At the DFT-HSE06 level, nitrogen replacing oxygen paired with a missing oxygen atom in hafnium orthosilicate (HfSiO4) (I4_1/amd) (charge 0, spin 1/2, about Cs symmetry, nucleus: Si with 1 N at 1.63 Å and 2 O at 1.64 Å, with the most spin) (remark: this charge is never the stable one) shows a Voronoi atomic spin population ρ of 0.462 electrons, a s-projected spin magnetization within the atom's PAW sphere of 0.033 electrons, a l = 1 component of the spin population in the atom's PAW sphere of 0.100 electrons and a d-projected spin magnetization within the atom's PAW sphere of 0.025 electrons.